First-principles data

r2SCAN meta-GGA predicts that Sn₂(CN₂)₃ in R3c has a net magnetic moment of 0.0 μB per atom.
rev-vdW-DF2 gives TiTa3S6 in P63/mcm (remark: the magnetic order is undecided) a net magnetic moment of 0.1 μB per atom.
r2SCAN+rVV10 gives LiAl(CO₃)₂ in R3̄ a net magnetic moment of 0.0 μB per atom.
r2SCAN meta-GGA gives Hf₂AlC MAX phase in P6₃/mmc a net magnetic moment of 0.0 μB per atom.
r2SCAN+rVV10 gives RbTe₃ in Cmcm a net magnetic moment of 0.0 μB per atom.
HSE06 hybrid DFT predicts that NaYMnWO₆ in P2₁ has a net magnetic moment of 0.0 μB per atom.
r2SCAN+rVV10 predicts that Zn₃AsTe₂ in Cmc2₁ has a net magnetic moment of 0.0 μB per atom.
r2SCAN meta-GGA predicts that KCu₃S₂ in C2/m has a net magnetic moment of 0.0 μB per atom.
r2SCAN meta-GGA predicts that Sc₂Hf₅NbN₈ in P4/mmm has a net magnetic moment of 0.0 μB per atom.
r2SCAN meta-GGA gives Na2IrN in P3121 a net magnetic moment of 0.0 μB per atom.
r2SCAN meta-GGA gives Ca₂As₂O₇ in P2₁/c a net magnetic moment of 0.0 μB per atom.
r2SCAN meta-GGA predicts that YFe₄Pt₂ in P4₂/mnm has a net magnetic moment of 1.7 μB per atom.
HSE06 hybrid DFT gives Nd3Cu2Hf(PO4)(SO4)3(TeO3)4 in P1 (remark: 4f moments left out; the magnetic order is undecided) a net magnetic moment of 0.0 μB per atom.
r2SCAN+rVV10 gives Fe₂Ga₂S₅ in P6₃/mmc (remark: the magnetic order is undecided) a net magnetic moment of 0.0 μB per atom.
r2SCAN meta-GGA gives Co2SiP in C2/m a net magnetic moment of 0.0 μB per atom.
r2SCAN+rVV10 predicts that InMo3SeS2 in Pm has a net magnetic moment of 0.0 μB per atom.
r2SCAN meta-GGA predicts that Sr10As2S7 in P21/c has a net magnetic moment of 0.0 μB per atom.
r2SCAN meta-GGA predicts that TiRu₄Ga₅ in P3̄m1 has a net magnetic moment of 0.0 μB per atom.
HSE06 hybrid DFT gives NaMn6Ti8O24 in Pmmm (remark: the magnetic order is undecided) a net magnetic moment of 0.0 μB per atom.
r2SCAN meta-GGA predicts that LiZr₂Zn₃ in R3̄m has a net magnetic moment of 0.4 μB per atom.
r2SCAN+rVV10 gives Ba₂HgSe₂ in P4/nmm a net magnetic moment of 0.0 μB per atom.
r2SCAN meta-GGA predicts that Ti5SiSb3 in P63/mcm has a net magnetic moment of 0.0 μB per atom.
r2SCAN meta-GGA predicts that MgCd2GeTe4 in I-4 has a net magnetic moment of 0.0 μB per atom.
r2SCAN+rVV10 gives LiMgCdAlTe₄ in I4̄ a net magnetic moment of 0.0 μB per atom.